First-principles data

1. intermetallic WRuCu₂Al₆ in Amm2, No. 38, (010) surface, film 4.3 angstroms in thickness: PET-OMAD-S (machine-learned potential) surface formation energy 1.55 J m-2
2. Y₆CSe₃S₂ in C2/m, No. 12, (010) surface, film 17.4 angstroms in thickness: BEEF-vdW (remark: doubtful: it includes the strain energy of another functional's geometry) surface formation energy 0.93 J m-2
3. tetragonal YNbO4 in I41/a, (101) surface, 14.0 Å film: SevenNet-l3i5 (machine-learned potential) surface formation energy 0.96 J m-2
4. Y₂FeNiGe₄ (yttrium iron nickel germanide) in Amm2, No. 38, (010) surface, film 8.2 angstroms in thickness: MACE-MPA-0 (machine-learned potential) (remark: doubtful: the cells may differ in a second way, such as a distortion that only some of them made, so their differences needn't come from the stated change) surface formation energy 1.16 J m-2
5. Ba₃MnN₃ (barium manganese nitride) in P6₃/m, No. 176, (0001) surface, film 13.6 angstroms in thickness: BLYP (remark: doubtful: it includes the strain energy of another functional's geometry) surface formation energy 0.44 J m-2
6. Mg2CdTe3 in Cc, (010) surface, 13.7 Å film: r²SCAN+D3(BJ)-ATM surface formation energy 0.41 J m-2
7. intermetallic BaZn₂ in Imma, No. 74, (110) surface, film 8.4 angstroms in thickness: PET-MAD-S 1.6 (machine-learned potential) surface formation energy 0.61 J m-2
8. Ca₂CdO₃ (calcium cadmium oxide) in Immm, No. 71, (001) surface, film 5.0 angstroms in thickness: DFT (LDA) (remark: doubtful: it includes the strain energy of another functional's geometry) surface formation energy 1.97 J m-2
9. IrSnSe (iridium tin selenide) in P2₁/c, No. 14, (010) surface, film 9.5 angstroms in thickness: PET-MAD-S 1.6 (machine-learned potential) surface formation energy 1.07 J m-2
10. intermetallic Zr₂Zn₃ in Cmcm, No. 63, (001) surface, film 8.4 angstroms in thickness: DFT-r2SCAN surface formation energy 1.75 J m-2
11. ordered Hg₀.₄Zn₀.₆Te in R3m, No. 160, (11-20) surface, film 8.8 angstroms in thickness: DFT (LDA) (remark: doubtful: it includes the strain energy of another functional's geometry) surface formation energy 0.35 J m-2
12. intermetallic LaIrNi₂ in R3m, No. 160, (11-20) surface, film 6.3 angstroms in thickness: DFT (LDA) (remark: doubtful: it includes the strain energy of another functional's geometry) surface formation energy 1.89 J m-2
13. plattnerite (lead dioxide), (001) surface, film 8.5 angstroms in thickness: SCAN (remark: doubtful: it includes the strain energy of another functional's geometry) surface formation energy 1.50 J m-2
14. intermetallic Pd₃Ni₂ in C2/c, No. 15, (110) surface, film 8.2 angstroms in thickness: DFT-PBEsol surface formation energy 2.06 J m-2
15. CdSn₃Se₄ (cadmium tin selenide) in R-3m, No. 166, (10-10) surface, film 3.6 angstroms in thickness: PET-OMAD-S (machine-learned potential) surface formation energy 0.41 J m-2
16. intermetallic PdZn₃ in I4/mmm, No. 139, (100) surface, film 7.5 angstroms in thickness: DFT-PBEsol surface formation energy 1.42 J m-2